Simulation summary

When the Mg-Al-In compound Mg10AlIn3 (Cm) is calculated with DFT (r2SCAN) (remark: doubtful: it includes the strain energy of another functional's geometry), the energy of mixing from Mg5In2 and Mg5Al2 in the C2/m structure is -0.095 meV/atom.